| crystal | space group | case | functional | remark | ε(0/-1) − E_VBM for the lowest-energy orientation under [110] uniaxial stress at -1% strain [eV] |
|---|---|---|---|---|---|
| diamond-cubic Ge | Fd-3m | Bi on Ge's site next to a vacancy of Ge, in its lowest form at each charge | DFT-HSE06 | the spin is unsure; it may have changed its form | 0.181 |